{"compound": "MgAu₂Ga", "space_group": "P6₃/mmc", "system": "aluminum dopant on a gallium site (Al_Ga), 1 of 8 replaced", "method": "DFT (PBEsol)", "mean density of states in a window of roughly ±0.4 eV centred on E_F [states/eV per atom]": 0.214}
{"compound": "Ru₂PtNiAl₄(112̄0) surface", "space_group": "R3̄m", "system": "slab thickness = 8.4 Å", "method": "PET-OMat-S (machine-learned potential)", "surface energy σ [J/m²]": 1.74}
{"compound": "BiAs₃S₆", "space_group": "P2₁/m", "system": "2D form, 1L nanosheet", "method": "r2SCAN+D3(BJ)", "energy of cleavage [J/m²]": 0.44}
{"compound": "Hf₃ZrC₄(110) surface", "space_group": "P4/mmm", "system": "slab thickness = 4.6 Å", "method": "DFT (PBEsol)", "E_vac − E_F [eV]": 3.15}
{"compound": "SrCu2B2O6", "space_group": "I4/mcm", "system": "Sc substituting for Sr, 1 in 4", "method": "r2SCAN+D3(BJ)", "remark": "not the ground state", "calculated maximum gap around the Fermi energy [eV]": 1.118, "calculated energy gap between occupied and unoccupied states [eV]": 0.000}
{"compound": "Ru₆CoCuAl₈", "space_group": "P4/mmm", "system": "neutral ruthenium vacancy (V_Ru) (site 1 of 4), supercell size: 32 atoms", "method": "N12", "mean density of states in a window of roughly ±0.4 eV centred on E_F [states/eV per atom]": 0.572}
{"compound": "WMoS₄", "space_group": "Cm", "system": "bismuth dopant on a molybdenum site (Bi_Mo) (site 1 of 2), 1 of 6 replaced", "method": "r2SCAN+D3(BJ)", "remark": "doubtful", "total spin magnetic moment of the cell [μB]": 0.319, "largest on-site spin moment [μB]": 0.109}
{"compound": "SrCa₅Se₆(010) surface", "space_group": "C2/m", "system": "slab thickness = 18.9 Å", "method": "DFT (r2SCAN)", "E_vac − E_CBM [eV]": 2.51}
{"compound": "CrMnAs", "space_group": "P4/nmm", "system": "Zn substituting for Mn, 1 in 8", "method": "hybrid DFT (HSE06)", "mean density of states in a window of roughly ±0.4 eV centred on E_F [states/eV per atom]": 0.257, "spin polarisation in the vicinity of the Fermi level [%]": -22.30, "total spin magnetic moment of the cell [μB]": 2.235, "largest on-site spin moment [μB]": 3.997}
{"compound": "Y5S6", "space_group": "C2/m", "method": "DFT (r2SCAN)", "cell volume per atom [A^3/atom]": 22.8}
{"compound": "Fe₃Pt₂Ni₅", "space_group": "P4/mmm", "system": "aluminum dopant on a nickel site (Al_Ni) (site 2 of 3), doped with 10% aluminum", "method": "DFT (r2SCAN)", "mean density of states in a window of roughly ±0.4 eV centred on E_F [states/eV per atom]": 0.806, "spin polarisation in the vicinity of the Fermi level [%]": -55.36, "total spin magnetic moment of the cell [μB]": 24.07, "largest on-site spin moment [μB]": 3.022}
{"compound": "FePdNi2N", "space_group": "P4/mmm", "system": "C substituting for N, 1 in 6", "method": "DFT (PBEsol)", "length of lattice vector a [Å]": 3.756, "length of lattice vector c [Å]": 3.792, "average distance from the impurity site to the 6 nearest atoms [Å]": 1.881, "change in average atomic volume [%]": 0.205}